{"compound": "an In vacancy near the interface of Al2O3 on In-terminated InP(001)", "system": "9.4 Å into the InP from interface 2, the lower cation-terminated (001) face of InP against Al2O3, at a site bonded to 4 P", "method": "HISS", "remark": "one site in one model; a metastable level in HSE06; the same calculation in HSE06 missed its lab check", "transition level above valence band of InP (-2/-3) [eV]": 1.32}
{"compound": "V_P near the HfO2/InP(001) interface with In termination", "system": "2.0 Å into the InP from interface 2, the lower cation-terminated (001) face of InP against HfO2, at a site bonded to 4 In", "method": "r²SCAN", "remark": "one site in one model; one charge is only metastable; includes a wider rearrangement of the stack; the same calculation in HSE06 missed its lab check", "transition level above valence band of InP (-1/-2) [eV]": 1.43}